1. wurtzite indium phosphide [#186]: PET-OMat-S+D3(BJ) (machine-learned potential) polycrystalline shear modulus in the Voigt-Reuss-Hill approximation 31.23 GPa, E_Hill 80.51 GPa, elastic stiffness c11 107.9 GPa, elastic stiffness c12 47.83 GPa, elastic stiffness c13 33.20 GPa, elastic stiffness c33 128.2 GPa; vs experiment: InP (F-43m): shear modulus = 34 GPa, Young's modulus = 89 GPa
2. BaSrFeH6 [F-43m], on the lattice of BaCaFeH6: DFT-PBEsol theoretical minimum direct band gap 1.229 eV
3. AgK₅S₃ [#189], +3% (0001) biaxial strain: DFT (LDA) theoretical minimum direct band gap 1.151 eV
4. wurtzite InN [P63mc], +3% biaxial strain in the (0001) plane: GFN1-xTB (tight binding) wavenumber of the lowest-lying optical phonon at the Brillouin zone centre (negative if imaginary) 67.12 cm⁻¹
5. GeSi₅W₃ [#8], +1.5% [010] uniaxial strain: DFT-r2SCAN theoretical E_gap 0.0 eV
6. tetragonal Ruddlesden-Popper Sr3Hf2O7 [I4/mmm]: MACE-MPA-0 (machine-learned potential) volume 15 Å3/atom
7. CoLi₂S₄Sn [#42]: HSEsol theoretical E_gap 2.4 eV; vs experiment: CoLi2S4Sn (monoclinic, Pc): band gap = 2.42 eV
8. KO₆Sn₂Y [#38], at 2.5 GPa: DFT-r2SCAN cell parameter a 8.061 Å, b 5.645 Å, lattice parameter c 5.729 Å, mass density 5.878 g/cm3, mean nearest-neighbour distance 2.124 Å, minimum distance from Y to its nearest neighbors 2.329 Å